According to RPBE//r2SCAN+rVV10, the etch step CHF3(g) → CHF2 (on 1 O and 1 Ru) + F (on 1 Ru) (CHF3 breaking its C-F bond) on clean (110) surface of RuO2 (1.18 nm² cell) (remark: not checked against measurements; its electronic state is in doubt; r2SCAN+rVV10's magnetism here may be an artefact) has an activation barrier (from the adsorbed state) of 1.66 eV, a transition-state energy (relative to the separated reactants) of 1.84 eV, a reverse barrier of 2.64 eV and an overall barrier (largest rise from any state to a later one) of 1.84 eV.

According to DD-r2SCAN, the (Hf_Y–Si_Y) defect complex in cubic Y2O3 in No. 206 (in its lowest form at each charge) (remark: not checked against measurements) has a relaxation volume (charge 0) of -10.3 Å³, a slope of the formation energy with tensile biaxial strain in the (001) plane (charge 0, minimum over orientations) of 24 meV/%, a slope of the formation energy with tensile biaxial strain in the (001) plane (charge 0, maximum over orientations) of 151 meV/%, a slope of the formation energy with tensile strain under uniaxial stress along [110] (charge 0, minimum over orientations) of -45 meV/% and a slope of the formation energy with tensile strain under uniaxial stress along [110] (charge 0, maximum over orientations) of 140 meV/%.